1. CuHfNS [R-3m]: r2SCAN+D3(BJ)-ATM heat of formation -1.33 eV atom⁻¹
2. tetragonal AgAlRuTi [I4̄m2, tetragonal]: r2SCAN+rVV10 heat of formation -0.29 eV atom⁻¹